First-principles data

InB2N3, sheet, +0.75% uniaxial strain in its plane, at right angles to a shortest lattice vector by DFT-LDA → ⟨dNN⟩ 1.553 angstrom, geometric thickness (center to center of the outermost atoms) 0.000 angstrom, distance from indium to the closest atom in its first coordination shell 2.006 angstrom, longest In bond length in the first coordination shell 2.007 angstrom, in-plane strain perpendicular to the loading direction -0.306 %
cubic LaAlO3, +3% uniaxial strain along [111], other dimensions held by DFT (PBEsol) → ⟨dNN⟩ 2.057 angstrom, distance from oxygen to the closest atom in its first coordination shell 1.905 angstrom, longest O bond length in the first coordination shell 1.905 angstrom
karelianite (V2O3), +2.4% uniaxial strain along [0001], other dimensions held by DFT (PBEsol) → ⟨dNN⟩ 1.967 angstrom, distance from oxygen to the closest atom in its first coordination shell 1.967 angstrom, longest O bond length in the first coordination shell 2.024 angstrom
RuAsS (No. 14), on the lattice of FeAsS by DFT (PBEsol) → ⟨dNN⟩ 2.220 angstrom, Ru-site bond length averaged over the 7 nearest neighbours 2.341 angstrom